DFT results

vdW-DF-C09 run on Nb2Se6Ti, P-for-Se substitution (P_Se) (next to 1 Nb and 2 Ti) in a sheet, 1/18 substitution finished: work function = 5.15 eV
optB88-vdW run on Au2MgScSi2 (space group P-6m2), (11-20) facet, 4.2 Å slab finished: work function = 4.52 eV